DD-RSH-CAM gives Sb incorporated on the Si sublattice in α-quartz silica [P3221] a distance between Sb and its nearest neighbor O in the -3 charge state of 1.95 Å and a Sb off-site displacement, q = -3 of 0.51 Å.
rev-vdW-DF2//r²SCAN+rVV10 gives the removal of one surface atom as Ni(g) on Ni(100) at zero adsorbate coverage (lateral cell area of 0.96 nm²) (remark: not checked against measurements; an upper bound) a lowest removal energy found among the sites, with any ligands supplied by the surface of 5.43 eV.
scalar-relativistic CCSD(T) predicts that a pair of neutral Kr and Nb atoms in vacuum (lowest state found, impact parameter b = 0, vs. Ecm) (remark: not checked against measurements) has a classical turning point at 1 eV of 2.284 Å, a classical turning point at 3 eV of 2.057 Å, a classical turning point at 10 eV of 1.771 Å, a classical turning point at 30 eV of 1.481 Å, a classical turning point at 100 eV of 1.169 Å and a classical turning point at 300 eV of 0.898 Å.
DFT-r2SCAN gives a substitutional W dopant in cubic aluminum [Fm-3m] (108 atoms in the defect-free supercell) a μ(W) of 0.00 Bohr magnetons.
r²SCAN+rVV10 predicts that Al-doped rutile TiO2 with 2 Al replacing Ti and 1 O vacancy per 16 formula units (lowest-energy arrangement considered, -2% biaxial epitaxial strain, (100) film, space group Cm, No. 8) (remark: not checked against measurements; the rutile cell can't hold a distortion that may lower it) has a mean Al–X distance (X = bonded atom) of 1.888 Å, a shortest Al bond length of 1.843 Å, an Al-site ECoN of 5.9, a maximum displacement of aluminum atoms from their ideal sites of 0.08 Å, a mean Ti–X distance (X = bonded atom) of 1.925 Å and a shortest Ti bond length of 1.742 Å.
HSE06 ΔSCF on r²SCAN+rVV10 geometries predicts that an F atom (in F2N; bonded to N; one of 2 alike) of reacted NF3 (split into F2N (on Ge) and F (on Ge)) on adsorbate-free Ge(100) with buckled Ge-Ge dimers in a p(2×2) arrangement (surface coverage 0.78 nm⁻²) (remark: other products may be lower; less sure, as electrons probably drifted into a level that the hole pulls down) has an EB(F 1s) (adsorbate-free surface E_vac = 0, calibrated to one experimental line) of 690.28 eV.
PBEsol ΔSCF on r²SCAN+rVV10 geometries predicts that a surface Hf atom (bonded to 6 O, and to Cl of the adsorbate; 3.3 Å below the adsorbate-free surface's top heavy atom) beside intact adsorbed SiMe3Cl on amorphous HfO2 with 6.7 OH per nm² (coverage 0.84 per nm²) (remark: its lab check passed, but had no case like this; one small patch, and a learned potential made the glass; its calibration, in a metal, may not carry over; less sure for a transition metal in a compound) has an EB(Hf 4f7/2) (adsorbate-free surface E_vac = 0, calibrated to one experimental line) of 20.43 eV.
DFT-r2SCAN predicts that a pair made of F incorporated on the O sublattice and N incorporated on the O sublattice in cubic indium(III) oxide (most stable geometry for each charge state) (remark: the pair may not be bound; not checked against measurements) has a lowest eigenvalue of the elastic dipole tensor in charge state +2, with the Fermi level at the VBM (positive for lattice expansion) of 0.4 eV, a middle principal elastic dipole moment at charge +2, Fermi level at VBM (sign convention: positive expands the crystal) of 5.1 eV and a P1 in the +2 charge state for EF = Ev (elastic dipole principal values ordered P1 ≥ P2 ≥ P3, positive for dilatation of the crystal) of 12.3 eV.
ωB97M-V//r²SCAN+rVV10 predicts that SF6 adsorbed on Si(111), with one CH3 on each top Si atom (coverage 0.87 per nm², intact) (remark: not checked against measurements) has an adsorption energy E_ads (negative = exothermic) of -0.19 eV.
DFT-r2SCAN gives oxygen vacancies in rutile tin dioxide (net charge +2 e) (remark: a lower structure may have been missed; this charge state may not be the stable one) a distance from the vacancy site to its 3 nearest Sn neighbors of 2.30 Å and a distance of the nearest oxygen neighbor from the vacancy center of 2.46 Å.
RPBE//r²SCAN+rVV10 gives the reaction N-HfCl2(NH2)* + NH3 → N-HfCl(NH2)2* + HCl (co-reactant's ligand exchange; following N-H* + HfCl4 → N-HfCl3* + HCl and then N-HfCl3* + NH3 → N-HfCl2(NH2)* + HCl; the grafted Hf is bonded to one N and three NH2 of the surface) on β-Si3N4(0001) bearing 6.0 NH2 groups and 6.0 NH groups per nm² (1.50 nm² slab cell) (remark: not checked against measurements) a reactant adsorption energy (negative if bound) of -0.21 eV, a reaction energy from separated reactants to separated products of 1.26 eV, an energy of reaction from isolated reactants to adsorbed products, before any product desorbs of -0.07 eV and an E_des of the gaseous product of 1.32 eV.
ωB97M-V//ωB97X-D3(BJ) gives the gas-phase ion-pair formation e⁻ + SiMe(OMe) → Si(OMe)⁺ + CH3⁻ + e⁻ (remark: not checked against measurements) a thermochemical onset at 0 K of 9.20 eV.
CCSD(T)//ωB97X-D3(BJ) gives the gas-phase dissociative electron attachment e⁻ + SBr2 → SBr⁻ + Br (remark: not checked against measurements) a thermochemical onset at 0 K of -0.52 eV.
LAK on r²SCAN geometries gives an O atom (bonded to 1 In, 1 Ga and 1 Zn; to 1 In, 1 Ga and 2 Zn without the defect; 2.51 Å from the defect) at interstitial H (charge -1; as a hydroxyl; nearest metals Zn at 2.5 Å, Zn at 2.6 Å, In at 2.6 Å, In at 2.8 Å and Ga at 2.9 Å) in amorphous-phase InGaZnO4 (remark: such values missed their lab check; a learned potential made the glass; metals trap two of the electrons, and in HSE06 such forms are almost never as stable as charge +1; includes a lasting rearrangement of the glass; the sign means little, as η is near 1) a C_Q(¹⁷O) of -2.12 MHz.
ωB97M-V/SMD//B3LYP-D4 predicts that the third transition state in the aqueous cleavage of the Si-O bond of Si(OH)2F-OSiH3 (a cluster model of SiO2) by acid hydrolysis with H3O⁺ (6 further explicit waters, etchant at 1 mol/L, associative path; at this point: 2 H transfers) has a Si-O WBO (bond to leaving group) of 0.43, a partial charge on the central Si from IAO population analysis of 1.92 e and an IAO charge q(O) of the leaving atom of -0.92 e.
DFT-HSE06 predicts that interstitial Ru in cubic SrTiO3 [Pm-3m] (remark: a lower state may be missing; a further charge may be stable; this method missed its lab check) has a highest thermodynamically stable charge state of 4 e and a lowest stable defect charge state of 0.00 e.